{"compound": "YScN2", "space_group": "C2/m", "system": "+0.8% uniaxial strain along [100]", "method": "PW91", "volume [Å³/atom]": 13.3}
{"compound": "Cr2CuSe4", "space_group": "Fd-3m", "system": "+1.6% [001] uniaxial strain, lateral dimensions fixed", "method": "CHGNet 0.3.0 (machine-learned potential)", "energy relative to the unstrained cell [meV/atom]": 1.393, "uniaxial stress, positive in tension [GPa]": 1.261}
{"compound": "RuCoSnAl", "space_group": "P4mm", "system": "-1% biaxial strain in the (001) plane", "method": "DFT (PBE)", "net moment [μB/atom]": 0.09}
{"compound": "Bi3Te2Se", "space_group": "P3m1", "method": "PBE+D3(BJ)", "volume [Å³/atom]": 32.0}
{"compound": "ordered W0.5Mo0.5N", "space_group": "Amm2", "method": "PET-OMAD-S (machine-learned potential)", "transverse speed of sound in a polycrystal [km/s]": 3.053, "elastic Debye temperature [K]": 474.0}
{"compound": "Cu3Eu2P4", "space_group": "Ibam", "method": "PBE+U", "lattice constant a [Å]": 9.385, "lattice constant b [Å]": 11.81, "lattice constant c [Å]": 5.900}
{"compound": "Al2SeS", "space_group": "P-6m2", "method": "DFT (r2SCAN)", "mean electron mass [m_e]": 0.51}
{"compound": "HfN2Pb", "space_group": "P3m1", "method": "r²SCAN+rVV10", "calculated smallest direct gap [eV]": 1.360}
{"compound": "NbCo", "space_group": "Pm-3m", "method": "MACE-MPA-0 (machine-learned potential)", "volume [Å³/atom]": 14.6}
{"compound": "ordered Sn0.0625Si0.4375Ge0.5", "space_group": "Cm", "system": "+1.2% isotropic strain within the (100) plane", "method": "GFN1-xTB (tight binding)", "volume [Å³/atom]": 24.0}
{"compound": "MgO6Zn5", "space_group": "Cm", "system": "+1.6% isotropic strain within the (001) plane", "method": "SevenNet-l3i5 (machine-learned potential)", "volume [Å³/atom]": 12.5}
{"compound": "FePt2Ni", "space_group": "Pmmm", "system": "-2.4% uniaxial strain along [001]", "method": "DFT (PBEsol)", "lattice constant a [Å]": 2.678, "lattice constant b [Å]": 3.688, "lattice constant c [Å]": 5.255, "density [g/cm³]": 16.14, "mean distance to the nearest neighbour [Å]": 2.617, "shortest distance from Fe to its first shell of neighbours [Å]": 2.628, "observed": "unstrained FePt2Ni (ferronickelplatinum, P4/mmm): density 15.39 g/cm³ (calculated from X-ray cell)"}